Simulation summary

- PtZn$_2$O$_4$ [Imma]: r2SCAN's harmonic phonons zero-point renormalization of the band gap at fixed lattice parameters (r2SCAN phonons) -218 meV, ΔE$_g$(300 K) at fixed lattice parameters with r2SCAN phonons -262 meV
- monoclinic double perovskite MoCaSr$_2$O$_6$: r2SCAN's harmonic phonons zero-point renormalization of the band gap at fixed lattice parameters (r2SCAN phonons) -611 meV, ΔE$_g$(300 K) at fixed lattice parameters with r2SCAN phonons -751 meV